First-principles data

r2SCAN+rVV10 predicts that P41212 TeO2(110) on P-3m1 HfSe2(0001) has a W_sep of 0.21 J/m^2, a closest atomic contact across the interface of 3.28 Å and an interface dipole potential of 0.03 eV.
r2SCAN+rVV10 with HSE06 band edges gives the R-3m Bi4Se3(0001)/Fm-3m MgO(100) interface (remark: this method failed a lab check: a barrier's change between two metals on one substrate) an n-type Schottky barrier of 4.33 eV and a p-type Schottky barrier of 2.36 eV.
r2SCAN+rVV10 with HSE06 band edges gives a Pnma TcP3(100)/Pna2_1 CdP2(100) heterostructure a ΔE_v (TcP3 relative to CdP2) of 0.20 eV and a ΔE_c (TcP3 relative to CdP2) of -0.97 eV.
r2SCAN+rVV10 with HSE06 band edges gives a P-43m Cu3VS4(110)/Pm-3m LaAlO3(110) heterostructure a ΔE_v (Cu3VS4 relative to LaAlO3) of 1.73 eV and a ΔE_c (Cu3VS4 relative to LaAlO3) of -1.13 eV.
r2SCAN+rVV10 predicts that Pm-3m VIr3(111)/P6_3/mmc LiO(0001) (remark: this method failed a lab check: work of separation) has a W_sep of 0.71 J/m^2.
r2SCAN+rVV10 gives R-3m SrSn2As2(0001) on P-6m2 ZrTe(10-11) a closest atomic contact across the interface of 2.92 Å.
r2SCAN+rVV10 predicts that Cmcm Fe3Al2Si4(010)/Im-3m Li(100) has a W_sep of 2.27 J/m^2, a closest atomic contact across the interface of 2.41 Å and an interfacial contact potential of 2.08 eV.
dielectric-dependent PBE0 gives amorphous Ti0.9Al0.1O1.67N0.19 on GaN (remark: a learned potential made the glass) a calculated band-gap energy of the gate insulator of 3.919 eV.